Formula	Space group	Functional	Net moment [μB/atom]
D024 TiPt3	No. 194	r2SCAN	0.00
K2NiF4-type strontium orthotitanate	-	r2SCAN	0.00
Ti6PdSb	P63/mmc	r2SCAN	0.13
tetragonal Na2MgH4	No. 139	r2SCAN+rVV10	0.00
tetragonal KAgO	No. 139	PBE	0.00
Ca(OH)2·5H2O	P1	r2SCAN	0.00
cubic CaMnNi4	No. 216	r2SCAN	1.07
RbAlW2O8	P-1	r2SCAN	0.00
orthorhombic KPbF3	No. 63	r2SCAN+rVV10	0.00
Ag2TeSe	Pca21	PBE	0.00
monoclinic Sr2AgNbO6	No. 14	r2SCAN	0.00
MnTcI3Br3	P1	r2SCAN+U	0.00